At the TPSS level, Nb₆AlIn [Pm3̄] (remark: doubtful: the cell and its end members may not have kept one structure) shows a ΔH_mix relative to Nb₃Al (Pm3̄n) and Nb₃In (Pm3̄n) of 2.235 meV/atom.